Simulation summary

Al4NAs2Sb (I-4), in the Ga4NAs2Sb lattice | DFT-HSE06 | calculated band gap: 0.66 eV
Sb2O2Se (I4/mmm) | optB88-vdW (remark: without LO-TO splitting) | top optical phonon: 411 cm⁻¹
Rb3Ag2AuCl6 (C2/m) | rev-vdW-DF2 | calculated band gap: 3.24 eV
NiAs-type NbS (P63/mmc), under uniaxial strain of -2% in the [1-100] direction | HISS | calculated band gap: 0.00 eV